[hybrid DFT (HSE06)] amorphous InGaZnO4, O vacancy (charge +1; the missing O was bonded to 1 Ga and 2 Zn; nearest metals Zn at 1.8 Å, Zn at 2.6 Å, Ga at 3.5 Å, Zn at 3.6 Å and Zn at 3.6 Å) (remark: not checked against measurements; a learned potential made the glass; it may ionize in a larger cell): energy with respect to the mean of the two adjacent charge states (positive means this state is never stable) = 0.40 eV
[hybrid DFT (HSE06)] amorphous GaZnO_x (Ga/Zn = 1/5), O vacancy holding one H (charge 0; as H on metal; the missing O was bonded to 1 Ga and 3 Zn; nearest metals Ga at 1.6 Å, Zn at 2.0 Å, Zn at 2.1 Å, Zn at 2.8 Å and Ga at 3.2 Å) (remark: not checked against measurements; a learned potential made the glass): energy with respect to the mean of the two adjacent charge states (positive means this state is never stable) = 0.84 eV